Simulation summary

Q: What does DFT-PBE give for TaScO4 (Cmmm) (remark: doubtful)?
A: The electron band mass is 0.86 mₑ.

Task: estimate the DFT-PBE result for AlCuY (P-62m).
Answer: electronic density of states near the Fermi level (within about 0.2 eV) 0.582 states/eV per atom

Task: estimate the DFT-PBE result for Ni3RuSi4 (R3).
Answer: electronic density of states near the Fermi level (within about 0.2 eV) 0.350 states/eV per atom

Q: What does PBE+D3(BJ) give for ordered BiSbSe1.5Te1.5 (R3m) (-1% [1-100] uniaxial strain)?
A: The volume is 30 Å³ per atom.